Q: What does DFT-r2SCAN give for orthorhombic CrAl (Cmcm, No. 63) (remark: doubtful)?
A: The E$_{f}$ is 0.19 eV/atom.

Q: What does LAK give for L12 TiPd$_{3}$ ([111] axis strained uniaxially by -3%) (remark: doubtful: the average over energy may be far from the value at the Fermi level itself, and can even change the other way)?
A: The D(E) averaged from about 0.2 eV below to about 0.2 eV above E$_{F}$ is 0.611 states/eV per atom and the avg. Fermi velocity v$_{F}$ is 2.131 10⁵ m/s.